Q: What does r2SCAN+rVV10 give for TaZn$_2$N$_3$ (space group Cmc2$_1$)?
A: The average volume per atom is 12 Å3/atom.

Q: What does r2SCAN+rVV10 give for InSbSe (space group Pnma)?
A: The average volume per atom is 31 Å3/atom.